Task: estimate the DFT-LDA result for a neutral calcium antisite on the magnesium site (site 2 of 3) in CaMg5Se6 [C2/m] (36-atom supercell, referenced to the pure elements) (remark: doubtful: it includes the strain energy of another functional's geometry).
Answer: energy of formation -1.8 eV

Q: What does optB88-vdW give for a neutral La interstitial in LaPd7 [Fm-3m] (32-atom cell, Pd-rich) (remark: doubtful: it includes the strain energy of another functional's geometry)?
A: The energy of formation is 7.1 eV.

Task: estimate the DFT-LDA result for a neutral Sn vacancy in Y5Ga2Sn [Fmmm] (32-atom cell, from the pure elements) (remark: doubtful: it includes the strain energy of another functional's geometry).
Answer: energy of formation 4.0 eV

Q: What does SevenNet-0 (machine-learned potential) give for a neutral tin monovacancy in LaAg2Sn2 [I4/mmm] (25-atom supercell, referenced to the pure elements) (remark: doubtful)?
A: The energy of formation is 0.4 eV.

Task: estimate the r2SCAN meta-GGA result for a neutral hydrogen interstitial defect in Be2La2O5 [C2/c] (36-atom supercell, referenced to the pure elements).
Answer: energy of formation 2.2 eV

Q: What does HSE06 hybrid DFT give for a neutral francium interstitial in FrK2NbO4 [I-42m] (32-atom supercell, referenced to the pure elements) (remark: doubtful: it includes the strain energy of another functional's geometry)?
A: The energy of formation is 4.0 eV.

Task: estimate the r2SCAN meta-GGA result for a neutral Ga-on-As antisite (site 1 of 4) in Ga6AlAs4Sb3 [Cm] (42-atom cell, from the pure elements).
Answer: energy of formation 2.0 eV

Q: What does DFT (PBEsol) give for a neutral rubidium monovacancy in RbNaO [P4/nmm] (24-atom supercell, referenced to the pure elements)?
A: The energy of formation is 1.7 eV.